DFT results

CH2C(CH)CH2 adsorbed on Mo/N-terminated β-Mo2N(001); rev-vdW-DF2 (remark: the program warned about an electronic state); net adsorbate charge (Bader partitioning of the electron density): -1.14 e; adsorption-induced work function shift Δφ for a surface area of 1.08 nm² per adsorbate: -0.01 eV; top harmonic vibrational frequency of the adsorbed species: 3083 cm^-1
SiI adsorbed on Si-terminated C54-TiSi2(111); rev-vdW-DF2; net adsorbate charge (Bader partitioning of the electron density): -0.37 e; adsorption-induced work function shift Δφ for a surface area of 1.36 nm² per adsorbate: 0.06 eV; top harmonic vibrational frequency of the adsorbed species: 390 cm^-1
HCl on partially silylated alpha-cristobalite SiO₂(101) with 2.4 OSiMe3 and 2.4 OH per nm², coverage 0.61 × 10¹⁴ cm⁻², molecular state; r²SCAN+rVV10 (remark: distant slab atoms move, so it may depend on the cell's size; one of several forms of this termination); Bader net charge on the adsorbed molecule or its fragments: -0.01 e; shift in the local vacuum level above the surface upon adsorption: 0.10 eV
Ta(CH₃C(CH₂)(CH₃)N) on the Si-terminated TaSi₂(101̄2) surface; rev-vdW-DF2; net adsorbate charge (Bader partitioning of the electron density): -0.37 e; adsorption-induced work function shift Δφ for a surface area of 1.53 nm² per adsorbate: -0.50 eV; top harmonic vibrational frequency of the adsorbed species: 3013 cm^-1